| formula | symmetry | method | Ta 5d PDOS per atom integrated over occupied states | centroid of the occupied Ta 5d PDOS (E_VBM = 0) [eV] | O 2p PDOS per atom integrated over occupied states | centroid of the occupied O 2p PDOS (E_VBM = 0) [eV] |
|---|---|---|---|---|---|---|
| calcium pyrotantalate | C2/m, monoclinic | r2SCAN meta-GGA | 2.4 | -2.81 | 5.0 | -1.60 |